With GGA-PBEsol, we obtain for V_Ga (q = 0) in AlGaIn2O6 (No. 146) (calculated in a cell of 40 atoms) a net μ_spin per cell of 2.999 Bohr magnetons and a maximum local spin moment of 0.390 Bohr magnetons.

Calculations on Ba_K in LiKTe (No. 129) (1-in-8 replacement) with GGA-PBE (remark: doubtful: the moment doesn't fit the electron count, so bands are partly filled on this k-mesh) yield a net μ_spin per cell of 0.847 Bohr magnetons and a maximum local spin moment of 0.139 Bohr magnetons.

With GGA-PBE, we obtain for Co_B in LiBO2 (No. 122) (1-in-8 replacement) a net μ_spin per cell of 4 Bohr magnetons and a maximum local spin moment of 2.890 Bohr magnetons.

Calculations on Al_Si in GeSiN2O (No. 8) (1-in-6 replacement) with WC yield a net μ_spin per cell of 0.986 Bohr magnetons and a maximum local spin moment of 0.232 Bohr magnetons.

With HSE, we obtain for V_S (q = 0) (site 2 of 3) in SnTiS3Se (No. 156) (calculated in a cell of 24 atoms) a net μ_spin per cell of 2 Bohr magnetons and a maximum local spin moment of 0.637 Bohr magnetons.

Calculations on Ti_Y in AlYO3 (No. 155) (12.5% Ti-doped) with GGA-PBE yield a net μ_spin per cell of 1 Bohr magnetons and a maximum local spin moment of 0.877 Bohr magnetons.

Calculations on Tl_i (q = 0) in rocksalt TlBr (calculated in a cell of 32 atoms) with LDA (remark: doubtful) yield a net μ_spin per cell of 0.000 Bohr magnetons and a maximum local spin moment of 0.000 Bohr magnetons.

With r²SCAN, we obtain for Vac_Lu (q = 0) in zircon VLuO4 (calculated in a cell of 36 atoms) a net μ_spin per cell of 3 Bohr magnetons and a maximum local spin moment of 0.364 Bohr magnetons.

Calculations on V_F (q = 0) (site 1 of 3) in FeMg3F8 (No. 65) (calculated in a cell of 24 atoms) with GGA-PBEsol yield a net μ_spin per cell of 7 Bohr magnetons and a maximum local spin moment of 3.600 Bohr magnetons.

With GGA-PBE, we obtain for P_S (site 2 of 2) in 4H-ZnS (1-in-16 replacement) (remark: doubtful: the moment doesn't fit the electron count, so bands are partly filled on this k-mesh) a net μ_spin per cell of 0.556 Bohr magnetons and a maximum local spin moment of 0.266 Bohr magnetons.

Calculations on a neutral As vacancy (site 4 of 4) in AlGaAs2 (Cm) (36-atom cell) with optB88-vdW (remark: doubtful) yield a net μ_spin per cell of 0.480 Bohr magnetons and a maximum local spin moment of 0.068 Bohr magnetons.

With GGA-PBEsol, we obtain for Cl_S (site 4 of 5) in Zn6S5Te (No. 156) (1-in-20 replacement) (remark: doubtful: the moment doesn't fit the electron count, so bands are partly filled on this k-mesh) a net μ_spin per cell of 0.503 Bohr magnetons and a maximum local spin moment of 0.020 Bohr magnetons.